Relaxed structures from a DFT study of O on P's site at the Ga core of the 30° Shockley partial in GaP (F-43m)

They can include metastable forms and reference structures, such as a clean host or a free molecule. Learned potentials proposed many of the starting structures, and made any amorphous part.

The defect in the dipole's cell (Ga288OP287, net moment 1 μB), relaxed in r2SCAN:
576
Lattice="20.6184 -18.908 0.9328 19.5518 18.908 -0.8187 0 0 15.4207" pbc="T T T"
P 12.013 9.045 -0.346
Ga 27.62 9.83 -0.277
P 16.533 5.895 -0.176
Ga 25.429 6.682 -0.187
P 18.739 9.033 -0.154
P 25.41 9.033 -0.195
Ga 14.256 9.827 -0.227
P 14.281 12.197 -0.205
P 21.075 2.741 -0.066
Ga 16.598 3.537 -0.113
Ga 23.287 3.534 -0.091
P 23.22 5.889 -0.139
Ga 18.763 6.674 -0.142
Ga 20.965 9.817 -0.146
P 20.97 12.175 -0.114
Ga 16.526 12.969 -0.127
Ga 23.191 12.962 -0.139
P 23.212 15.32 -0.068
Ga 14.628 0.391 0.041
Ga 21.189 0.382 0.045
Ga 29.669 3.749 0.035
P 16.585 15.331 -0.047
Ga 18.826 16.132 -0.017
P 12.472 -0.448 0.111
Ga 25.832 -2.748 0.231
Ga 12.497 -2.813 0.265
P 28.17 -6.664 0.388
Ga 10.322 -6.062 0.447
P 30.432 -3.439 0.392
Ga 30.408 -5.833 0.479
P 10.35 -3.749 0.452
P 8.074 -6.741 0.573
Ga 5.868 -2.791 0.697
Ga 32.698 -2.71 0.83
P 5.904 -0.416 0.85
Ga 3.754 0.42 0.936
P 39.617 -0.406 1.061
Ga 37.419 0.395 1.113
P 32.865 -0.364 1.232
P 4.053 2.772 1.154
Ga 6.33 3.536 1.228
P 6.382 5.902 1.32
Ga 33.176 3.615 1.415
P 33.2 5.953 1.477
Ga 8.638 6.661 1.495
P 9.217 -0.607 1.618
P 10.987 2.695 1.617
P 30.978 2.849 1.635
Ga 28.734 6.753 1.649
P 28.744 9.086 1.636
Ga 10.892 9.859 1.556
Ga 13.216 3.526 1.729
P 13.162 5.891 1.655
P 26.545 5.909 1.738
Ga 15.399 6.677 1.737
P 15.384 9.042 1.714
Ga 24.299 9.818 1.744
P 17.73 2.746 1.838
Ga 26.564 3.554 1.834
P 19.885 5.889 1.795
Ga 22.105 6.674 1.791
P 22.08 9.031 1.778
Ga 17.621 9.82 1.771
P 17.636 12.182 1.803
P 24.298 12.172 1.77
Ga 19.868 12.969 1.824
P 28.873 -0.404 1.902
Ga 24.533 0.383 1.948
P 24.379 2.742 1.856
Ga 19.95 3.531 1.851
P 19.915 15.33 1.901
Ga 22.143 16.13 1.887
P 15.672 -0.403 2.013
P 22.324 -0.406 1.978
Ga 11.315 0.367 1.965
Ga 17.874 0.39 1.982
P 17.957 -16.141 2.079
Ga 20.198 -15.345 2.068
P 20.236 -3.546 2.106
Ga 15.785 -2.762 2.123
Ga 22.459 -2.764 2.11
P 20.283 -12.986 2.155
Ga 15.868 -12.18 2.215
Ga 22.52 -12.2 2.171
P 15.868 -9.827 2.239
P 22.544 -9.837 2.199
Ga 24.782 -9.056 2.246
Ga 18.09 -9.045 2.198
P 18.069 -6.688 2.183
P 24.776 -6.692 2.22
Ga 20.292 -5.904 2.169
P 13.584 -3.57 2.205
P 26.971 -3.54 2.202
Ga 29.203 -2.727 2.247
Ga 13.621 -5.927 2.251
Ga 27.012 -5.903 2.29
Ga 9.2 -2.896 2.307
Ga 30.933 0.578 2.261
P 29.277 -9.863 2.388
Ga 11.429 -9.084 2.363
P 11.417 -6.744 2.385
P 31.532 -6.665 2.441
Ga 6.963 -5.956 2.518
P 6.979 -3.608 2.571
Ga 33.786 -5.916 2.651
P 33.842 -3.554 2.735
Ga 7.214 0.378 2.659
Ga 36.106 -2.783 2.826
P 2.71 -0.408 2.86
Ga 0.518 0.402 2.912
P 36.334 -0.423 3.028
Ga 34.146 0.354 3.123
P 7.502 2.705 3.142
P 34.242 2.748 3.298
Ga 32.098 6.731 3.426
Ga 9.787 3.446 3.476
P 9.772 5.839 3.451
P 29.86 6.017 3.547
P 12.014 9.044 3.51
Ga 29.868 3.696 3.577
Ga 12.012 6.663 3.558
Ga 14.257 9.825 3.632
Ga 27.628 9.846 3.588
P 14.362 2.743 3.698
P 27.718 2.753 3.717
Ga 16.594 3.531 3.748
P 16.531 5.893 3.682
P 23.225 5.892 3.719
Ga 18.763 6.673 3.717
Ga 25.435 6.693 3.676
P 18.743 9.033 3.701
P 25.416 9.045 3.662
Ga 20.971 9.82 3.711
P 14.279 12.193 3.659
P 20.982 12.181 3.74
Ga 16.523 12.968 3.734
Ga 23.208 12.972 3.717
Ga 27.792 0.365 3.846
P 21.069 2.742 3.795
Ga 23.275 3.535 3.783
P 16.579 15.329 3.822
P 23.256 15.333 3.782
Ga 18.819 16.128 3.845
P 19.003 -0.402 3.912
P 25.601 -0.41 3.915
Ga 14.506 0.389 3.908
Ga 21.208 0.385 3.897
P 21.31 -16.137 3.99
Ga 16.899 -15.349 4.048
Ga 23.56 -15.344 4.016
Ga 19.114 -2.759 4.024
P 12.29 -0.421 3.974
P 16.96 -12.986 4.125
P 23.634 -12.982 4.1
Ga 19.184 -12.195 4.094
P 19.198 -9.834 4.123
Ga 21.427 -9.05 4.124
P 21.411 -6.69 4.107
Ga 16.955 -5.904 4.112
Ga 23.642 -5.912 4.133
P 23.587 -3.552 4.062
P 16.902 -3.548 4.053
Ga 12.448 -2.776 4.117
Ga 25.815 -2.763 4.097
Ga 25.882 -12.206 4.171
P 25.913 -9.837 4.186
Ga 14.762 -9.046 4.179
P 14.74 -6.695 4.171
P 28.17 -6.671 4.243
P 30.44 -3.45 4.243
P 12.547 -9.84 4.267
Ga 28.158 -9.051 4.292
Ga 10.279 -5.916 4.3
Ga 30.412 -5.841 4.334
P 10.243 -3.548 4.3
P 8.069 -6.716 4.431
Ga 5.936 -2.784 4.549
P 6.146 -0.417 4.643
Ga 32.732 -2.742 4.666
Ga 3.92 0.393 4.746
Ga 31.009 0.612 4.74
P 39.58 -0.411 4.936
Ga 37.383 0.394 4.998
P 4.078 2.759 4.995
P 33.061 -0.418 5.07
Ga 6.348 3.518 5.069
Ga 33.191 3.614 5.249
P 6.392 5.891 5.163
P 33.211 5.957 5.324
Ga 8.643 6.655 5.346
P 30.998 2.863 5.424
Ga 10.892 9.857 5.412
P 10.959 2.689 5.481
P 13.155 5.883 5.514
Ga 28.748 6.751 5.499
P 28.745 9.087 5.499
Ga 13.197 3.513 5.591
Ga 26.599 3.549 5.637
P 26.556 5.908 5.589
Ga 15.394 6.672 5.594
Ga 22.11 6.672 5.65
P 15.384 9.037 5.571
P 22.082 9.029 5.636
Ga 17.621 9.817 5.625
Ga 24.301 9.815 5.605
P 24.297 12.167 5.633
P 29.065 -0.346 5.74
P 17.734 2.748 5.698
P 24.4 2.745 5.709
Ga 19.956 3.53 5.718
P 19.889 5.888 5.653
P 17.642 12.178 5.656
Ga 19.874 12.969 5.676
P 19.93 15.33 5.749
Ga 22.161 16.136 5.73
P 15.667 -0.401 5.833
P 22.303 -0.407 5.85
Ga 17.871 0.391 5.817
Ga 24.502 0.386 5.829
Ga 20.225 -15.344 5.937
Ga 11.151 0.356 5.904
P 17.997 -16.144 5.959
P 20.291 -12.983 6.014
Ga 22.524 -12.193 6.029
P 18.067 -6.684 6.043
Ga 20.29 -5.903 6.028
P 13.57 -3.558 6.041
P 20.231 -3.545 5.967
Ga 15.773 -2.758 5.968
Ga 22.452 -2.764 5.971
Ga 15.874 -12.174 6.067
P 15.871 -9.822 6.098
P 22.55 -9.831 6.055
Ga 24.789 -9.05 6.103
Ga 18.092 -9.04 6.056
P 24.785 -6.684 6.075
Ga 13.615 -5.912 6.098
Ga 27.024 -5.891 6.144
P 26.995 -3.522 6.053
Ga 29.232 -2.687 6.091
P 29.279 -9.869 6.243
Ga 11.421 -9.063 6.196
P 11.407 -6.721 6.196
P 31.53 -6.668 6.3
Ga 9.172 -2.851 6.317
Ga 6.961 -5.96 6.391
Ga 33.781 -5.915 6.515
P 6.966 -3.617 6.46
P 33.829 -3.55 6.609
Ga 36.091 -2.773 6.691
P 2.769 -0.402 6.66
Ga 0.568 0.4 6.729
Ga 7.135 0.386 6.673
P 9.214 -0.582 6.779
P 36.271 -0.408 6.921
Ga 34.068 0.416 7.036
P 7.465 2.728 7.017
P 34.251 2.781 7.151
Ga 9.761 3.446 7.337
P 9.767 5.84 7.311
Ga 32.096 6.736 7.269
Ga 29.887 3.616 7.361
P 29.879 5.962 7.384
Ga 12.007 6.664 7.414
P 12.013 9.047 7.367
P 16.532 5.895 7.537
Ga 25.447 6.674 7.53
P 25.418 9.029 7.522
Ga 14.257 9.825 7.488
Ga 27.631 9.824 7.453
P 14.284 12.194 7.515
Ga 27.882 0.419 7.633
P 14.367 2.738 7.552
P 27.721 2.774 7.557
Ga 16.589 3.535 7.602
Ga 23.312 3.53 7.647
P 23.232 5.887 7.579
Ga 18.761 6.675 7.572
P 18.741 9.034 7.557
Ga 20.967 9.82 7.565
P 20.975 12.179 7.597
Ga 16.529 12.967 7.585
Ga 23.197 12.97 7.572
P 23.232 15.328 7.643
P 25.672 -0.394 7.738
P 21.091 2.744 7.659
P 16.593 15.328 7.666
Ga 18.837 16.13 7.694
P 21.336 -16.14 7.85
P 12.406 -0.422 7.809
P 18.973 -0.398 7.775
Ga 14.575 0.382 7.76
Ga 21.186 0.385 7.764
Ga 16.915 -15.343 7.906
Ga 23.581 -15.349 7.866
P 16.885 -3.54 7.909
P 23.599 -3.543 7.914
Ga 19.101 -2.755 7.881
Ga 25.828 -2.75 7.943
P 16.965 -12.981 7.979
P 23.643 -12.986 7.951
Ga 19.189 -12.192 7.95
Ga 25.891 -12.215 8.019
P 19.205 -9.831 7.977
P 25.916 -9.842 8.04
Ga 14.752 -9.039 8.033
Ga 21.433 -9.047 7.98
P 14.725 -6.685 8.026
P 21.418 -6.686 7.961
Ga 16.944 -5.897 7.968
Ga 23.649 -5.904 7.986
Ga 12.459 -2.781 7.975
P 12.532 -9.822 8.117
Ga 28.159 -9.054 8.145
P 28.168 -6.673 8.098
P 30.426 -3.452 8.099
Ga 10.314 -6.011 8.164
Ga 30.407 -5.841 8.191
P 10.31 -3.701 8.169
P 8.078 -6.742 8.294
Ga 5.893 -2.765 8.411
Ga 32.695 -2.713 8.528
P 5.973 -0.397 8.572
Ga 3.809 0.406 8.638
P 39.641 -0.409 8.769
Ga 37.443 0.393 8.821
P 32.877 -0.365 8.926
P 4.06 2.766 8.865
Ga 6.334 3.53 8.936
P 6.385 5.9 9.03
Ga 33.193 3.608 9.096
P 33.208 5.955 9.173
Ga 8.64 6.658 9.205
P 10.974 2.689 9.332
P 30.983 2.903 9.267
Ga 10.892 9.862 9.269
Ga 13.198 3.521 9.438
P 13.158 5.888 9.367
Ga 15.394 6.675 9.448
Ga 28.782 6.689 9.351
P 15.384 9.04 9.428
P 28.759 9.044 9.36
Ga 26.684 3.541 9.532
P 19.884 5.887 9.506
P 26.575 5.896 9.452
Ga 22.105 6.673 9.5
P 22.079 9.029 9.489
Ga 17.62 9.82 9.481
Ga 24.298 9.816 9.453
P 17.638 12.182 9.515
P 24.296 12.169 9.483
Ga 19.869 12.971 9.534
P 9.148 -0.591 9.57
P 28.895 -0.389 9.609
P 17.725 2.746 9.551
P 24.46 2.749 9.58
Ga 19.948 3.529 9.564
P 19.922 15.332 9.614
Ga 22.152 16.134 9.595
P 15.643 -0.4 9.731
P 22.34 -0.4 9.69
Ga 11.24 0.351 9.704
Ga 17.852 0.389 9.696
Ga 24.554 0.389 9.662
P 18.005 -16.146 9.817
Ga 20.232 -15.347 9.793
P 20.24 -3.541 9.816
Ga 15.767 -2.757 9.836
Ga 22.464 -2.758 9.822
P 20.293 -12.985 9.869
Ga 15.87 -12.176 9.917
Ga 22.528 -12.199 9.882
P 15.872 -9.823 9.945
P 22.55 -9.835 9.91
Ga 18.093 -9.04 9.906
P 18.071 -6.683 9.891
P 24.78 -6.689 9.93
Ga 20.295 -5.9 9.879
P 13.561 -3.554 9.915
P 26.977 -3.534 9.91
Ga 29.208 -2.712 9.949
Ga 30.946 0.65 9.866
Ga 24.787 -9.054 9.955
Ga 13.609 -5.911 9.964
Ga 27.016 -5.898 9.999
P 29.279 -9.864 10.101
Ga 11.42 -9.066 10.072
P 11.404 -6.723 10.101
Ga 9.179 -2.848 10.069
P 31.532 -6.66 10.156
Ga 6.959 -5.955 10.231
P 6.973 -3.614 10.293
Ga 33.783 -5.903 10.365
P 33.833 -3.534 10.45
Ga 36.105 -2.784 10.533
Ga 7.24 0.376 10.479
P 2.737 -0.405 10.568
Ga 0.54 0.4 10.623
P 36.343 -0.425 10.731
Ga 34.159 0.355 10.815
P 7.481 2.721 10.87
P 34.239 2.74 10.988
Ga 32.108 6.74 11.118
Ga 9.764 3.441 11.181
P 9.771 5.836 11.167
P 12.013 9.045 11.222
Ga 30.059 3.611 11.312
P 29.905 5.949 11.291
Ga 12.008 6.662 11.268
Ga 14.255 9.829 11.343
Ga 27.634 9.833 11.288
P 14.349 2.736 11.407
P 16.526 5.888 11.391
P 23.229 5.89 11.424
Ga 18.757 6.671 11.425
Ga 25.44 6.688 11.368
P 18.739 9.032 11.411
P 25.418 9.04 11.369
Ga 20.966 9.819 11.419
P 14.277 12.199 11.369
Ga 16.521 12.97 11.444
Ga 23.203 12.971 11.425
P 21.083 2.743 11.499
P 27.842 2.757 11.472
Ga 16.583 3.526 11.457
Ga 23.296 3.531 11.476
P 20.978 12.18 11.451
P 16.575 15.332 11.532
P 23.249 15.333 11.499
P 19.006 -0.402 11.615
P 25.637 -0.398 11.627
Ga 14.48 0.382 11.64
Ga 21.211 0.386 11.601
Ga 27.837 0.377 11.573
Ga 18.815 16.13 11.552
P 21.326 -16.139 11.717
Ga 23.571 -15.344 11.73
Ga 19.114 -2.76 11.732
P 12.252 -0.419 11.732
Ga 16.899 -15.349 11.76
P 16.955 -12.989 11.83
P 23.64 -12.981 11.813
Ga 19.182 -12.196 11.804
P 19.199 -9.835 11.831
Ga 21.429 -9.048 11.834
P 21.416 -6.687 11.816
Ga 16.955 -5.906 11.82
Ga 23.649 -5.905 11.843
P 16.902 -3.549 11.758
P 23.6 -3.544 11.772
Ga 12.437 -2.771 11.841
Ga 25.83 -2.75 11.809
Ga 25.886 -12.202 11.879
P 25.917 -9.831 11.897
Ga 14.764 -9.048 11.884
P 14.74 -6.697 11.875
P 12.55 -9.838 11.967
Ga 28.161 -9.044 12.002
P 28.174 -6.66 11.953
Ga 10.273 -5.914 12.032
Ga 30.412 -5.826 12.047
P 30.435 -3.428 11.951
P 8.068 -6.727 12.141
P 10.233 -3.545 12.051
Ga 5.928 -2.789 12.26
Ga 31.067 0.848 12.331
Ga 32.707 -2.693 12.37
P 6.116 -0.421 12.407
Ga 3.902 0.398 12.486
P 39.576 -0.407 12.64
Ga 37.376 0.396 12.705
P 4.076 2.763 12.716
O 31.209 2.837 12.692
P 33.033 -0.349 12.771
Ga 6.339 3.538 12.781
Ga 33.016 3.514 12.871
P 6.388 5.905 12.88
P 33.152 5.881 13.018
Ga 8.642 6.662 13.055
Ga 10.893 9.863 13.122
P 10.938 2.668 13.205
P 13.147 5.872 13.225
Ga 28.737 6.736 13.177
P 28.747 9.072 13.204
Ga 13.188 3.499 13.3
Ga 26.608 3.563 13.314
P 26.547 5.912 13.296
Ga 15.388 6.666 13.303
Ga 22.106 6.672 13.35
P 15.38 9.033 13.279
P 22.078 9.028 13.342
Ga 17.618 9.814 13.335
Ga 24.296 9.812 13.306
P 24.291 12.164 13.341
P 17.733 2.746 13.4
P 24.411 2.745 13.408
Ga 19.953 3.53 13.413
P 19.886 5.888 13.358
P 17.637 12.176 13.366
Ga 19.868 12.968 13.385
Ga 22.146 16.135 13.44
P 15.686 -0.408 13.536
P 29.161 -0.219 13.467
Ga 17.884 0.389 13.521
Ga 24.509 0.384 13.528
P 19.919 15.33 13.46
P 22.309 -0.408 13.553
P 17.979 -16.143 13.675
Ga 20.215 -15.342 13.652
P 20.288 -12.981 13.724
Ga 22.525 -12.189 13.738
P 18.062 -6.7 13.75
Ga 20.286 -5.912 13.736
P 13.582 -3.573 13.744
P 20.232 -3.551 13.673
Ga 15.784 -2.766 13.677
Ga 22.455 -2.766 13.678
Ga 11.172 0.352 13.722
Ga 15.836 -12.226 13.77
P 15.851 -9.86 13.802
P 22.554 -9.824 13.765
Ga 18.077 -9.062 13.763
Ga 24.795 -9.037 13.812
P 24.8 -6.666 13.785
Ga 13.622 -5.928 13.806
P 27.032 -3.475 13.765
Ga 29.28 -2.603 13.806
Ga 11.427 -9.085 13.9
P 11.417 -6.747 13.904
Ga 27.042 -5.858 13.854
P 29.28 -9.862 13.954
P 31.53 -6.66 14.009
Ga 6.955 -5.972 14.091
Ga 9.163 -2.894 14.08
Ga 33.777 -5.895 14.218
P 6.952 -3.628 14.173
P 33.815 -3.522 14.309
Ga 36.082 -2.764 14.399
P 2.735 -0.402 14.38
Ga 0.541 0.402 14.443
Ga 7.069 0.401 14.419
P 36.253 -0.399 14.628
P 7.456 2.734 14.729
P 9.152 -0.601 14.766
Ga 34.044 0.413 14.757
P 34.117 2.78 14.825
P 9.763 5.845 15.023
Ga 32.118 6.716 14.979
Ga 9.756 3.457 15.052
P 29.872 5.998 15.091
Ga 12.007 6.663 15.124
Ga 27.881 0.401 15.349
P 14.374 2.739 15.259
P 27.631 2.758 15.281
P 25.665 -0.391 15.447
P 18.981 -0.403 15.478
P 21.325 -16.139 15.562
Ga 16.829 -15.348 15.588
Ga 23.57 -15.342 15.577
P 16.893 -3.551 15.616
P 23.601 -3.543 15.622
Ga 19.107 -2.761 15.588
P 16.941 -12.991 15.687
P 23.638 -12.981 15.662
Ga 19.174 -12.2 15.656
Ga 25.886 -12.207 15.732
P 19.196 -9.839 15.687
Ga 14.753 -9.057 15.739
Ga 21.427 -9.05 15.688
P 14.73 -6.702 15.732
P 21.417 -6.689 15.67
Ga 16.947 -5.909 15.676
Ga 23.649 -5.904 15.695
P 12.532 -9.845 15.823
P 25.915 -9.835 15.752
Ga 28.158 -9.047 15.854
